We ran r2SCAN-D4//ωB97X-D3(BJ) on the gas-phase dissociation Ti(OMe)3(OSiMe3) → Ti(OMe)2(OSiMe3) + OCH3 (remark: not checked against measurements) and found that its bond dissociation energy (BDE) at 0 K is 4.11 eV. When the gas-phase dissociation BMe2(SiMe3) → BMe2 + SiMe3 is calculated with PBE0-D3(BJ)//ωB97X-D3(BJ) (remark: not checked against measurements), the bond dissociation energy (BDE) at 0 K is 3.48 eV. When gas-phase PdH(hfac) → PdH + hfac (hfac: hexafluoroacetylacetonato) is calculated with PBE0-D3(BJ)//ωB97X-D3(BJ) (remark: not checked against measurements), the bond dissociation energy (BDE) at 0 K is 2.76 eV. When the gas-phase dissociation VCl3(OSiMe3) → VCl3 + OSiMe3 is calculated with PBE0-D3(BJ)//ωB97X-D3(BJ) (remark: not checked against measurements), the bond dissociation energy (BDE) at 0 K is 3.92 eV. We ran CCSD(T)//ωB97X-D3(BJ) on the gas-phase dissociation Al(CH2SiMe3)Cl2 → Al(CH2SiMe3)Cl + Cl (remark: not checked against measurements) and found that its bond dissociation energy (BDE) at 0 K is 5.10 eV. We ran ωB97M-V//ωB97X-D3(BJ) on gas-phase loss of an Cl atom from TiCl$_4$(thf), giving TiCl$_3$(thf) (thf: tetrahydrofuran) (remark: not checked against measurements) and found that its bond dissociation energy (BDE) at 0 K is 2.85 eV. We ran PBE0-D3(BJ)//ωB97X-D3(BJ) on TiCl$_3$–N(SiMe3)2 bond cleavage in gaseous TiCl$_3$[N(SiMe3)2], releasing N(SiMe3)2 (hmds: bis(trimethylsilyl)amido) (remark: not checked against measurements) and found that its bond dissociation energy (BDE) at 0 K is 3.68 eV. When the gas-phase dissociation SbMe2(NHtBu) → SbMe2 + NHtBu is calculated with CCSD(T)//ωB97X-D3(BJ) (remark: not checked against measurements), the bond dissociation energy (BDE) at 0 K is 2.60 eV. We ran CCSD(T)//ωB97X-D3(BJ) on the gas-phase dissociation ZrCpF2 → ZrF2 + Cp (remark: not checked against measurements; a ground state's spin is unsure) and found that its bond dissociation energy (BDE) at 0 K is 4.77 eV. We ran ωB97M-V//ωB97X-D3(BJ) on the gas-phase dissociation Nb(iPr)F4 → Nb(iPr)F3 + F (remark: not checked against measurements) and found that its bond dissociation energy (BDE) at 0 K is 5.34 eV. We ran CCSD(T)//ωB97X-D3(BJ) on the gas-phase dissociation Se(NH2)(OtBu) → Se(NH2) + OtBu (remark: not checked against measurements) and found that its bond dissociation energy (BDE) at 0 K is 2.40 eV. We ran CCSD(T)//ωB97X-D3(BJ) on the gas-phase dissociation PMe2(NEt2) → PMe2 + NEt2 (remark: not checked against measurements) and found that its bond dissociation energy (BDE) at 0 K is 2.97 eV.